* ScInN$_{2}$ (space group Pmmn), -3% [001] uniaxial strain: PET-OMAD-S (machine-learned potential) cell volume per atom 11.7 A^3/atom
* NiSbTe (space group P3m1): PBEsol+DMFT calculated energy band gap 0.00 eV
* MgHf2Sn (space group P4/mmm): PET-MAD-S 1.6 (machine-learned potential) cell volume per atom 21.0 A^3/atom
* LaZnPN (space group R3m): PBEsol softest optical mode frequency at q = 0 (negative if unstable) 89.18 1/cm, phonon-limited basal-plane resistivity at 300 K 64.71 micro-ohm cm, phonon-limited electrical resistivity ρ$_{c}$ at 300 K 87.78 micro-ohm cm, electron-phonon interaction constant lambda 0.692, 300 K electron mean free path 2.469 nm
* Ba$_{2}$Al (space group I4/mmm): r2SCAN ΔE$_{f}$ -0.12 eV atom⁻¹
* GaZn$_{5}$ (space group P$\bar{3}$m1): HSE06 (remark: doubtful: it includes the strain energy of another functional's geometry) ΔE$_{f}$ 0.05 eV atom⁻¹
* AgNaSn2F6 (space group R3): HSE06 calculated energy band gap 4.22 eV
* InAl$_{3}$Sb$_{2}$P$_{2}$ (space group P3m1): PET-OMat-S (machine-learned potential) ΔE$_{f}$ -0.25 eV atom⁻¹
* AgCd$_{2}$AlS$_{4}$ (space group I$\bar{4}$2m): r2SCAN volumetric mass density 4.353 g/cm³, mean NN distance 2.370 Å, lattice constant a 5.817 Å, length of lattice vector c 11.00 Å, ⟨d⟩ from the Cd site to its 4 NNs 2.539 Å
* Y2Sc3In2N7 (space group R3m), -3% biaxial strain in the (0001) plane: PET-OMat-S (machine-learned potential) softest optical mode frequency at q = 0 (negative if unstable) 62.60 1/cm
* NbCu (space group P4/mmm): PBEsol cell volume per atom 14.4 A^3/atom
* Nb4N3 (space group R-3m): PBEsol softest optical mode frequency at q = 0 (negative if unstable) 96.33 1/cm
* Cs2InGaSe4 (space group C2): HSE06 (remark: doubtful: it includes the strain energy of another functional's geometry) ΔH$_{mix}$ relative to CsInSe$_{2}$ (C2/c) and CsGaSe$_{2}$ (C2/c) 4.521 meV per atom
* Rb$_{2}$MnCl$_{5}$Br (space group I4mm): r2SCAN+rVV10 cell volume per atom 26.5 A^3/atom
* TlGa$_{3}$O$_{4}$Cl$_{4}$ (space group Fmm2): r2SCAN+D4 (remark: doubtful: the cell and its end members may not have kept one structure) ΔH$_{mix}$ relative to TlOCl (Pmmn) and GaOCl (Pmmn) 35.69 meV per atom
* Hf$_{3}$TiP$_{4}$ (space group P3m1), under 7.5 GPa pressure: r2SCAN+SOC density of states within about 0.2 eV of the Fermi energy 0.261 states/eV per atom